First-principles data

HfZrO4 (space group Pc), Ag on Hf's site, polar orthorhombic phase, Hf and Zr in alternate (001) planes, charge -2, spin 1/2, about C1 symmetry, nucleus: Ag with 5 O at 2.10 to 2.43 Å, part of the defect and with the most spin by DFT-HSE06 (remark: transition-metal guests' couplings missed their lab check; the orbital term is left out, and may be large) -> smallest-magnitude principal value of the ¹⁰⁷Ag hyperfine tensor 77.6 MHz, ¹⁰⁷Ag HFC tensor eigenvalue with the second-largest absolute value 82.5 MHz, principal ¹⁰⁷Ag hyperfine coupling constant of largest magnitude 187 MHz, core-polarisation contribution to A_iso(Ag-107) 21.4 MHz
GaN, Ag_i, charge +2, spin 1/2, about Cs symmetry, nucleus: Ag with 5 N at 2.07 to 2.45 Å and 5 Ga at 2.35 to 2.57 Å, part of the defect, 2.07 Å from the atom with the most spin by DFT-HSE06 (remark: transition-metal guests' couplings missed their lab check; the orbital term is left out, and may be large) -> smallest-magnitude principal value of the ¹⁰⁷Ag hyperfine tensor -9.12 MHz, ¹⁰⁷Ag HFC tensor eigenvalue with the second-largest absolute value -10.4 MHz, principal ¹⁰⁷Ag hyperfine coupling constant of largest magnitude -58.4 MHz, core-polarisation contribution to A_iso(Ag-107) 3.46 MHz